First-principles data

We ran HSE06 on the S-vacancy pair (S$_{C}$–V$_{C}$) in 4H-SiC [P6$_3$mc, no. 186] (4H polytype, charge +1, spin 1/2, on the hexagonal site of C and the quasi-cubic site of C, about Cs symmetry, nucleus: Si with 2 C at 2.01 Å, 1 Si at 2.33 Å and 1 S at 2.44 Å, 2.66 Å from the atom with the most spin) (remark: the isotropic part lacks core polarization) and found that its ²⁹Si principal hyperfine coupling constant (smallest in magnitude) is 48.1 MHz, its middle principal silicon-29 HFC value by magnitude is 67.2 MHz and its largest-magnitude principal component of A(²⁹Si) is 74.5 MHz.

When Ge on Si's site next to Se on Si's site in diamond cubic Si [Fd-3m] (charge +1, spin 1/2, about C3v symmetry, nucleus: Si with 4 Si at 2.35 to 2.36 Å, 9.96 Å from the atom with the most spin, mean of 3 alike) is calculated with HSE06 (remark: probably depends on the cell's size; the isotropic part lacks core polarization), the ²⁹Si principal hyperfine coupling constant (smallest in magnitude) is -12.2 MHz, the middle principal silicon-29 HFC value by magnitude is -12.2 MHz and the largest-magnitude principal component of A(²⁹Si) is -13.3 MHz.